## TlSe-type thallium indium disulfide
a fit to the RPA's screening (on r²SCAN's bands) results
screening parameter μ: 1.21 Å⁻¹

## magnesium thioaluminate (Imma, No. 74)
a fit to the RPA's screening (on r²SCAN's bands) results
screening parameter μ: 1.28 Å⁻¹

## Pb3TiO5 (P2_1/m, No. 11)
a fit to the RPA's screening (on r²SCAN's bands) results
screening parameter μ: 1.29 Å⁻¹

## magnesium sulfide (F-43m, No. 216)
a fit to the RPA's screening (on r²SCAN's bands) results
screening parameter μ: 1.19 Å⁻¹

## In3AlSb4 (P-43m)
a fit to the RPA's screening (on r²SCAN's bands) results
screening parameter μ: 1.11 Å⁻¹

## Zn3TeS2 (Cc, No. 9)
a fit to the RPA's screening (on r²SCAN's bands) results
screening parameter μ: 1.24 Å⁻¹

## Na2Zn2Se3 (C2/c, No. 15)
a fit to the RPA's screening (on r²SCAN's bands) results
screening parameter μ: 1.15 Å⁻¹

## tin(IV) iodide (P2_1/c, No. 14)
a fit to the RPA's screening (on r²SCAN's bands) results
screening parameter μ: 1.12 Å⁻¹

## Ca4ZnO5 (R-3m, No. 166)
a fit to the RPA's screening (on r²SCAN's bands) results
screening parameter μ: 1.46 Å⁻¹

## tristrontium tungstate (P2_1/c, No. 14)
a fit to the RPA's screening (on r²SCAN's bands) results
screening parameter μ: 1.39 Å⁻¹

## BaCdO2 (Pnma, No. 62)
a fit to the RPA's screening (on r²SCAN's bands) results
screening parameter μ: 1.36 Å⁻¹

## ordered Ge0.125Si0.875 (I2_13, No. 199)
a fit to the RPA's screening (on r²SCAN's bands) results
screening parameter μ: 1.22 Å⁻¹

## La2H4Se (R-3m)
a fit to the RPA's screening (on r²SCAN's bands) results
screening parameter μ: 1.29 Å⁻¹

## CsCuS4 (P2_12_12_1, No. 19)
a fit to the RPA's screening (on r²SCAN's bands) results
screening parameter μ: 1.20 Å⁻¹

## Cu2ZnSiTe4 (I-4, No. 82)
a fit to the RPA's screening (on r²SCAN's bands) results
screening parameter μ: 1.19 Å⁻¹

## MgAl2Se4 (R-3m, No. 166)
a fit to the RPA's screening (on r²SCAN's bands) results
screening parameter μ: 1.21 Å⁻¹

## GaB15Se16 (Cm)
a fit to the RPA's screening (on r²SCAN's bands) results
screening parameter μ: 1.28 Å⁻¹

## ilmenite-type lithium metaarsenate
a fit to the RPA's screening (on r²SCAN's bands) results
screening parameter μ: 1.45 Å⁻¹

## In3Al8AsP12 (P1, No. 1)
a fit to the RPA's screening (on r²SCAN's bands) results
screening parameter μ: 1.19 Å⁻¹

## SrPbSe2 (P4/mmm, No. 123)
a fit to the RPA's screening (on r²SCAN's bands) results
screening parameter μ: 1.16 Å⁻¹

## Ag2ZnSiS4 (Pc)
a fit to the RPA's screening (on r²SCAN's bands) results
screening parameter μ: 1.29 Å⁻¹

## wurtzite-stannite copper cadmium germanium sulfide (Pmn2_1, No. 31)
a fit to the RPA's screening (on r²SCAN's bands) results
screening parameter μ: 1.28 Å⁻¹

## Al2(CN2)3 (R-3c)
a fit to the RPA's screening (on r²SCAN's bands) results
screening parameter μ: 1.39 Å⁻¹

## Ag2HgGeSe2S2 (C2, No. 5)
a fit to the RPA's screening (on r²SCAN's bands) results
screening parameter μ: 1.23 Å⁻¹